Calculated properties

When Fe₂MgSr₄O₆S₂ [#115] is calculated with DFT-r2SCAN, the stiffness coefficient c11 is 166 GPa, the stiffness coefficient c12 is 74.9 GPa, the stiffness coefficient c13 is 52.5 GPa, the stiffness coefficient c33 is 132 GPa, the stiffness coefficient c44 is 51.3 GPa and the stiffness coefficient c66 is 68.6 GPa.

We ran DFT-r2SCAN on InIr₆Sc₅ [#71] and found that its stiffness coefficient c44 is 98.2 GPa, its stiffness coefficient c55 is 73.0 GPa and its stiffness coefficient c66 is 98.1 GPa.

We ran DFT-r2SCAN on In₇Ba [#123] and found that its stiffness coefficient c11 is 49.8 GPa, its stiffness coefficient c12 is 42.6 GPa, its stiffness coefficient c13 is 26.4 GPa, its stiffness coefficient c33 is 72.3 GPa, its stiffness coefficient c44 is 24.3 GPa and its stiffness coefficient c66 is 11.1 GPa.

We ran DFT-r2SCAN on AgPd₃Sb [#11] and found that its stiffness coefficient c46 is 14.7 GPa.

When Ag2SnGeSe4 [Pmn21] is calculated with r2SCAN+rVV10, the stiffness coefficient c44 is 4.2 GPa, the stiffness coefficient c55 is 12.4 GPa and the stiffness coefficient c66 is 7.7 GPa.

When Ag₅Ni₂Y₄ [#10] is calculated with DFT-r2SCAN, the stiffness coefficient c46 is 1.5 GPa.

When ZnMg₁₄CuO₁₆ [#123] is calculated with DFT-r2SCAN, the stiffness coefficient c11 is 294 GPa, the stiffness coefficient c12 is 101 GPa, the stiffness coefficient c13 is 110 GPa, the stiffness coefficient c33 is 292 GPa, the stiffness coefficient c44 is 145 GPa and the stiffness coefficient c66 is 144 GPa.

When Zr₃SbN [#63] is calculated with DFT-r2SCAN, the stiffness coefficient c44 is 67.3 GPa, the stiffness coefficient c55 is 92.9 GPa and the stiffness coefficient c66 is 110 GPa.

We ran r2SCAN+rVV10 on PdH2S4O14 [P21/c] and found that its stiffness coefficient c11 is 63.1 GPa, its stiffness coefficient c12 is 18.1 GPa, its stiffness coefficient c13 is 14.0 GPa, its stiffness coefficient c22 is 56.3 GPa, its stiffness coefficient c23 is 15.8 GPa and its stiffness coefficient c33 is 27.8 GPa.

We ran DFT-r2SCAN on Ba2Pd2Ga3 [C2/m] and found that its stiffness coefficient c44 is 43.7 GPa, its stiffness coefficient c55 is 23.9 GPa, its stiffness coefficient c66 is 12.5 GPa, its stiffness coefficient c15 is -10.2 GPa, its stiffness coefficient c25 is 1.4 GPa and its stiffness coefficient c35 is 18.9 GPa.

When iodine [#71] is calculated with r2SCAN+rVV10, the stiffness coefficient c44 is 6.1 GPa, the stiffness coefficient c55 is 6.2 GPa and the stiffness coefficient c66 is 4.8 GPa.

We ran r2SCAN+rVV10 on Bi₂In₄Ba₃ [#12] and found that its stiffness coefficient c44 is 22.1 GPa, its stiffness coefficient c55 is 12.0 GPa, its stiffness coefficient c66 is 24.2 GPa, its stiffness coefficient c15 is 0.5 GPa, its stiffness coefficient c25 is -9.1 GPa and its stiffness coefficient c35 is -0.5 GPa.

When Sr3Pt7B2 [R-3m] is calculated with DFT-r2SCAN, the stiffness coefficient c11 is 243 GPa, the stiffness coefficient c12 is 93.6 GPa, the stiffness coefficient c13 is 84.4 GPa, the stiffness coefficient c33 is 243 GPa, the stiffness coefficient c44 is 47.8 GPa and the stiffness coefficient c14 is 7.0 GPa.

We ran DFT-r2SCAN on La3Ru2Au [P4/mmm] and found that its stiffness coefficient c11 is 139 GPa, its stiffness coefficient c12 is 46.0 GPa, its stiffness coefficient c13 is 61.9 GPa, its stiffness coefficient c33 is 135 GPa, its stiffness coefficient c44 is 10.2 GPa and its stiffness coefficient c66 is 8.3 GPa.

When ZnAu₂AgSc₄ [#166] is calculated with DFT-r2SCAN, the stiffness coefficient c11 is 168 GPa, the stiffness coefficient c12 is 74.3 GPa, the stiffness coefficient c13 is 63.4 GPa, the stiffness coefficient c33 is 176 GPa, the stiffness coefficient c44 is 37.5 GPa and the stiffness coefficient c14 is -15.5 GPa.

We ran r2SCAN+U on vanadium oxydifluoride [#1] and found that its stiffness coefficient c44 is 60.3 GPa, its stiffness coefficient c55 is 61.1 GPa, its stiffness coefficient c66 is 57.0 GPa, its stiffness coefficient c14 is -25.6 GPa, its stiffness coefficient c15 is 2.3 GPa and its stiffness coefficient c16 is -2.8 GPa.

When AgMoF6 [P-1] is calculated with r2SCAN+U, the stiffness coefficient c45 is 1.5 GPa, the stiffness coefficient c46 is 2.6 GPa and the stiffness coefficient c56 is -3.6 GPa.

We ran DFT-r2SCAN on FeV₂B₂ [#71] and found that its stiffness coefficient c44 is 164 GPa, its stiffness coefficient c55 is 232 GPa and its stiffness coefficient c66 is 245 GPa.

When CuPt₂Nb [#59] is calculated with DFT-r2SCAN, the stiffness coefficient c11 is 377 GPa, the stiffness coefficient c12 is 132 GPa, the stiffness coefficient c13 is 191 GPa, the stiffness coefficient c22 is 449 GPa, the stiffness coefficient c23 is 158 GPa and the stiffness coefficient c33 is 389 GPa.

We ran DFT-r2SCAN on mercury [#191] and found that its stiffness coefficient c11 is 28.5 GPa, its stiffness coefficient c12 is 21.1 GPa, its stiffness coefficient c13 is 11.8 GPa, its stiffness coefficient c33 is 33.0 GPa and its stiffness coefficient c44 is 0.7 GPa.

We ran r2SCAN+U on MnPtSbO6 [Pc] and found that its stiffness coefficient c46 is -16.5 GPa.

We ran DFT-r2SCAN on Y4Ni3Ir [Pmm2] and found that its stiffness coefficient c44 is 41.1 GPa, its stiffness coefficient c55 is 34.8 GPa and its stiffness coefficient c66 is 31.5 GPa.

We ran DFT-r2SCAN on silver lead pyrophosphate [#2] and found that its stiffness coefficient c45 is 3.5 GPa, its stiffness coefficient c46 is 5.2 GPa and its stiffness coefficient c56 is 5.5 GPa.

When Sc2AlVO6 [R3] is calculated with r2SCAN+U, the stiffness coefficient c11 is 351 GPa, the stiffness coefficient c12 is 191 GPa, the stiffness coefficient c13 is 122 GPa, the stiffness coefficient c33 is 276 GPa, the stiffness coefficient c44 is 17.3 GPa and the stiffness coefficient c14 is 21.4 GPa.

When AuCu₄ [#12] is calculated with DFT-r2SCAN, the stiffness coefficient c44 is 66.8 GPa, the stiffness coefficient c55 is 49.8 GPa, the stiffness coefficient c66 is 43.8 GPa, the stiffness coefficient c15 is 13.2 GPa, the stiffness coefficient c25 is 15.9 GPa and the stiffness coefficient c35 is -34.1 GPa.

When Au₄PdMg [#12] is calculated with DFT-r2SCAN, the stiffness coefficient c11 is 190 GPa, the stiffness coefficient c12 is 123 GPa, the stiffness coefficient c13 is 109 GPa, the stiffness coefficient c22 is 181 GPa, the stiffness coefficient c23 is 113 GPa and the stiffness coefficient c33 is 206 GPa.

We ran DFT-r2SCAN on potassium tetrafluoroaluminate [#123] and found that its stiffness coefficient c11 is 186 GPa, its stiffness coefficient c12 is 22.0 GPa, its stiffness coefficient c13 is 24.1 GPa, its stiffness coefficient c33 is 108 GPa, its stiffness coefficient c44 is 3.5 GPa and its stiffness coefficient c66 is 35.5 GPa.

We ran DFT-r2SCAN on YbAl2S4 [Cccm] and found that its stiffness coefficient c44 is 14.9 GPa, its stiffness coefficient c55 is 28.8 GPa and its stiffness coefficient c66 is 31.2 GPa.

When CoOs(NH₃)₆(SCN)₆ [#2] is calculated with r2SCAN+rVV10, the stiffness coefficient c11 is 37.2 GPa, the stiffness coefficient c12 is 16.1 GPa, the stiffness coefficient c13 is 15.8 GPa, the stiffness coefficient c22 is 35.9 GPa, the stiffness coefficient c23 is 16.4 GPa and the stiffness coefficient c33 is 29.6 GPa.

When monticellite (calcium magnesium orthosilicate) [#62] is calculated with DFT-r2SCAN, the stiffness coefficient c44 is 63.9 GPa, the stiffness coefficient c55 is 63.5 GPa and the stiffness coefficient c66 is 52.1 GPa.

We ran DFT-r2SCAN on PtZr₆O [#2] and found that its stiffness coefficient c44 is 55.9 GPa, its stiffness coefficient c55 is 37.3 GPa, its stiffness coefficient c66 is 39.7 GPa, its stiffness coefficient c14 is 7.5 GPa, its stiffness coefficient c15 is 10.2 GPa and its stiffness coefficient c16 is 6.5 GPa.

When Y₈P₄Se₃ [#12] is calculated with DFT-r2SCAN, the stiffness coefficient c46 is -0.8 GPa.